formula; space group; case; theory; remark; result; measured
ZnCd2S2Se; P3m1; +1.5% (0001) biaxial strain; GLLB-SC; -; effective mass of electrons 0.16 m_e; -
CoCu2; I4/mmm; +2% biaxial strain in the (110) plane; WC; -; magnetic moment per atom 0.53 μ_B/atom; -
WSSe; -; two-dimensional structure, -2% in-plane biaxial strain; PBE+SOC; doubtful; EA 3.36 eV; -
BN; Fmm2; -3% [010] uniaxial strain; r²SCAN+rVV10; -; effective mass of electrons 0.44 m_e; -
rock-salt PbTe; Fm-3m; -; HSE06; -; computed Eg 1.07 eV; band gap 0.3 eV (approximate)
AsSI; Pnma; -; PBE0@PBE; -; computed Eg 2.68 eV; -
NiPd3Si4; R3; -; LDA; doubtful: it includes the strain energy of another functional's geometry; heat of formation -0.41 eV atom⁻¹; -
HgZn2CdSe2Te2; Cmm2; -; r2SCAN; -; computed Eg 0.57 eV; -